DFT results

When complex perovskite Ca$_3$MgNb$_2$O$_9$ is calculated with HSE06, the calculated least direct gap is 5.02 eV and the calculated band gap with spin-orbit coupling is 4.99 eV.
We ran r2SCAN+U on NaCeTi$_2$O$_6$ (Pmn2$_1$, #31) and found that its largest spin moment within a sphere is 0.89 μB, its mean spin splitting in the top 1 eV of filled states is 0.001 eV, its mean spin splitting in the bottom 1 eV of empty states is 0.009 eV and its best other order less best altermagnet is -0.1 meV per magnetic atom.
We ran r2SCAN on LaCuGa (P-6m2) and found that its interband ε2 (3 eV) is 9.4 and its interband ε2 (5 eV) is 8.9.
When SrCaAuSn (F-43m) is calculated with r2SCAN, the states at the Fermi level is 0.55 per eV per atom.